{"compound": "Y5InAl4 intermetallic", "space_group": "P4/mmm", "system": "neutral Al vacancy (VAl) (site 1 of 2), supercell size: 40 atoms", "method": "DFT (PBEsol)", "mean density of states in a window of roughly ±0.4 eV centred on EF [states/eV per atom]": 0.507}